DFT results

an isolated pair of neutral Cl and K atoms, lowest electronic state found, head-on collision, by centre-of-mass energy / scalar-relativistic ωB97M-V (remark: not checked against measurements) / distance of closest approach r_0 at E = 1 eV 1.849 Å / distance of closest approach r_0 at E = 3 eV 1.766 Å / distance of closest approach r_0 at E = 10 eV 1.575 Å / distance of closest approach r_0 at E = 30 eV 1.283 Å / distance of closest approach r_0 at E = 100 eV 0.969 Å / distance of closest approach r_0 at E = 300 eV 0.711 Å
free pair of neutral lithium and chromium atoms, lowest-energy electronic solution found, head-on encounter, energy as E_CM / scalar-relativistic CCSD(T) (remark: not checked against measurements) / distance of closest approach r_0 at E = 10 eV 1.144 Å / distance of closest approach r_0 at E = 30 eV 0.874 Å / distance of closest approach r_0 at E = 100 eV 0.621 Å / distance of closest approach r_0 at E = 300 eV 0.4177 Å / distance of closest approach r_0 at E = 1000 eV 0.2572 Å / distance of closest approach r_0 at E = 3000 eV 0.1443 Å
free pair of neutral selenium and zirconium atoms, lowest-energy electronic solution found, head-on encounter, energy as E_CM / scalar-relativistic r²SCAN (remark: not checked against measurements) / distance of closest approach r_0 at E = 300 eV 0.864 Å / distance of closest approach r_0 at E = 1000 eV 0.622 Å / distance of closest approach r_0 at E = 3000 eV 0.4444 Å
an isolated pair of neutral Co and Sr atoms, lowest electronic state found, head-on collision, by centre-of-mass energy / scalar-relativistic PBE0 (remark: not checked against measurements) / distance of closest approach r_0 at E = 1 eV 1.914 Å / distance of closest approach r_0 at E = 3 eV 1.706 Å / distance of closest approach r_0 at E = 10 eV 1.458 Å / distance of closest approach r_0 at E = 30 eV 1.246 Å / distance of closest approach r_0 at E = 100 eV 1.004 Å / distance of closest approach r_0 at E = 300 eV 0.799 Å